Simulation summary

When a freestanding 1.23 nm (111) film of cobalt disilicide (Fm3̄m) (12 atomic layers thick, terminated on each side by Si 0.77 Å above the next Co plane before relaxation, ordered top-side Cl adsorption at 8.2×10¹⁴ atoms/cm², [12̄1] transport at 300 K) is calculated with r²SCAN (remark: not checked against measurements), the ballistic conductance per unit width is 10.9 G₀/nm, the ballistic conductance per unit area is 0.690 ×10¹⁵ S/m², the area-normalized ballistic conductance relative to bulk is 0.850, the conductivity ratio σ/σ_bulk assuming equal, constant relaxation times is 0.664 and the ballistic conductance normalised by that of the bare film for the same transport direction is 0.811.

We ran PBEsol on rescaled r2SCAN geometries on a free-standing 1.83 nm thick (110) film of Al (Fm-3m) (13 atomic layers, 300 K, current along [001]) (remark: not checked against measurements) and found that its ballistic conductance per unit width at E − EF = -0.2 eV is 28.0 G₀/nm, its ballistic conductance per unit width at E − EF = -0.1 eV is 28.7 G₀/nm, its ballistic conductance per unit width at E − EF = +0.1 eV is 31.4 G₀/nm and its ballistic conductance per unit width at E − EF = +0.2 eV is 30.8 G₀/nm.

We ran RPBE on rescaled r2SCAN geometries on a freestanding 0.84 nm (110) film of ruthenium monoaluminide (Pm3̄m) (4-monolayer film, J ∥ [11̄0], 300 K) (remark: not checked against measurements; functionals differ widely on its moments) and found that its ballistic conductance per unit width is 8.96 G₀/nm, its ballistic conductance per unit area is 0.813 ×10¹⁵ S/m², its area-normalized ballistic conductance relative to bulk is 0.612 and its conductivity ratio σ/σ_bulk assuming equal, constant relaxation times is 0.494.

We ran r²SCAN on a freestanding 0.67 nm (111) film of iridium (Fm3̄m) (3 atomic layers thick, top surface covered by an ordered oxygen overlayer at 7.8 atoms nm⁻², T = 300 K, current ∥ [101̄]) (remark: not checked against measurements; magnetic here, unlike the bulk, perhaps spuriously; functionals differ widely on its moments) and found that its ballistic conductance per unit width at E − EF = -0.2 eV is 12.8 G₀/nm, its ballistic conductance per unit width at E − EF = -0.1 eV is 13.1 G₀/nm, its ballistic conductance per unit width at E − EF = +0.1 eV is 12.2 G₀/nm and its ballistic conductance per unit width at E − EF = +0.2 eV is 12.2 G₀/nm.

We ran PBEsol + non-self-consistent spin-orbit coupling on rescaled r2SCAN geometries on a freestanding 1.18 nm (001) film of niobium monoarsenide (I4₁md) (asymmetric slab of 8 atomic layers, ordered H adlayer (8.3 atoms/nm²) on the Nb-terminated top surface, 300 K, transport along the higher-conductivity in-plane <100> direction) (remark: not checked against measurements; functionals differ widely on its moments) and found that its ballistic conductance per unit width is 7.48 G₀/nm, its ballistic conductance per unit area is 0.496 ×10¹⁵ S/m², its area-normalized ballistic conductance relative to bulk is 10.7 and its conductivity ratio σ/σ_bulk assuming equal, constant relaxation times is 7.77.

We ran PBEsol on rescaled r2SCAN geometries on a free-standing 1.76 nm thick (111) film of Rh (Fm-3m) (8 atomic layers, 300 K, current along [10-1]) (remark: not checked against measurements; the relaxation wasn't fully converged; functionals differ widely on its moments) and found that its ballistic conductance per unit width is 40.8 G₀/nm, its ballistic conductance per unit area is 1.81 ×10¹⁵ S/m², its area-normalized ballistic conductance relative to bulk is 0.778 and its conductivity ratio σ/σ_bulk assuming equal, constant relaxation times is 0.642.

We ran r²SCAN on a free-standing 1.17 nm thick (001) film of MoSi2 (I4/mmm) (9 atomic layers, both faces Si-terminated and cut 1.29 Å above the next Mo layer, with 9.7 H atoms/nm² adsorbed in an ordered layer on the top face, 300 K, current along [110]) (remark: not checked against measurements) and found that its ballistic conductance per unit width is 5.43 G₀/nm, its ballistic conductance per unit area is 0.359 ×10¹⁵ S/m², its area-normalized ballistic conductance relative to bulk is 3.19, its conductivity ratio σ/σ_bulk assuming equal, constant relaxation times is 2.16 and its ballistic conductance normalised by that of the bare film for the same transport direction is 1.57.

We ran PBEsol + non-self-consistent spin-orbit coupling on rescaled r2SCAN geometries on a freestanding 1.12 nm (110) film of molybdenum (Im3̄m) (5-monolayer film, J ∥ [001], 300 K) (remark: not checked against measurements) and found that its ballistic conductance per unit width is 19.9 G₀/nm, its ballistic conductance per unit area is 1.39 ×10¹⁵ S/m², its area-normalized ballistic conductance relative to bulk is 1.07 and its conductivity ratio σ/σ_bulk assuming equal, constant relaxation times is 0.911.

When a freestanding 0.51 nm (110) film of copper (Fm3̄m) (4-monolayer film, J ∥ [001], 300 K) is calculated with r²SCAN (remark: not checked against measurements), the ballistic conductance per unit width is 7.52 G₀/nm, the ballistic conductance per unit area is 1.15 ×10¹⁵ S/m², the area-normalized ballistic conductance relative to bulk is 1.04 and the conductivity ratio σ/σ_bulk assuming equal, constant relaxation times is 0.909.

We ran RPBE on rescaled r2SCAN geometries on a freestanding 1.07 nm (111) film of nickel monoaluminide (Pm3̄m) (13 atomic planes, Al termination on each side, ordered N adsorption on the top surface at 7.1 atoms nm⁻², [12̄1] transport at 300 K) (remark: not checked against measurements) and found that its ballistic conductance per unit width at E − EF = -0.2 eV is 9.17 G₀/nm, its ballistic conductance per unit width at E − EF = -0.1 eV is 9.91 G₀/nm, its ballistic conductance per unit width at E − EF = +0.1 eV is 8.31 G₀/nm and its ballistic conductance per unit width at E − EF = +0.2 eV is 7.65 G₀/nm.

When a freestanding 1.88 nm (110) film of scandium trialuminide (Pm3̄m) (13 atomic layers, Al-terminated on both sides, T = 300 K, transport along [001]) is calculated with RPBE on rescaled r2SCAN geometries (remark: not checked against measurements), the ballistic conductance per unit width at E − EF = -0.2 eV is 12.9 G₀/nm, the ballistic conductance per unit width at E − EF = -0.1 eV is 13.3 G₀/nm, the ballistic conductance per unit width at E − EF = +0.1 eV is 11.2 G₀/nm and the ballistic conductance per unit width at E − EF = +0.2 eV is 11.3 G₀/nm.

We ran PBEsol on rescaled r2SCAN geometries on a freestanding 0.7 nm (110) film of tantalum metal (Im3̄m) (3 atomic layers thick, top surface covered by an ordered chlorine overlayer at 6.5 atoms nm⁻², T = 300 K, current ∥ [001]) (remark: not checked against measurements) and found that its ballistic conductance per unit width is 11.8 G₀/nm, its ballistic conductance per unit area is 1.32 ×10¹⁵ S/m², its area-normalized ballistic conductance relative to bulk is 0.712, its conductivity ratio σ/σ_bulk assuming equal, constant relaxation times is 0.605 and its ballistic conductance normalised by that of the bare film for the same transport direction is 0.690.